First-principles data

Formula  Space group  Theory  Volume [Å³/atom]
ordered MnP0.25Sb0.5As0.25  Pm, no. 6  MACE-MPA-0 (machine-learned potential)  16.2